Simulation summary

When Pb_{Hf} in tetragonal Hf₂Si in I4/mcm (1 of 16 replaced) is calculated with OFR2, the density of states within about 0.4 eV of the Fermi energy is 0.474 states/eV per atom.
We ran HSEsol on tetragonal Ca₂CuGa₄Pt₃ in P4̄m2 and found that its density of states within about 0.4 eV of the Fermi energy is 0.368 states/eV per atom.
We ran HSE06 on Zr_{Sc} (site 1 of 3) in tetragonal AlN₂Sc in P4mm (1 of 12 replaced) and found that its theoretical HOMO-LUMO energy gap ΔEHL is 0.000 eV.
We ran PET-OMat-S (machine-learned potential) on Zr4CN3 in P-3m1 and found that its formation energy from the elements is -1.52 eV atom⁻¹.
When the (11-20) surface of ScSH in P-6m2 (5.2 Å film) is calculated with r2SCAN, the electron affinity χ is 3.69 eV.
We ran EV93 on a (010)-oriented surface of orthorhombic BaSb₂Zn₂ in Pnma (9.0 Å thick film) and found that its theoretical minimum vertical band gap is 0.913 eV.
When a (112̄0)-oriented surface of trigonal CSc₂ in P3̄m1 (9.9 Å thick film) is calculated with HSE06, the density of states within about 0.2 eV of the Fermi energy is 0.427 states/eV per atom.
When neutral Cᵢ in tetragonal CuIrMg₄ in P4/mmm (24-atom supercell) is calculated with r2SCAN, the greatest distance moved by any host atom is 0.199 Å.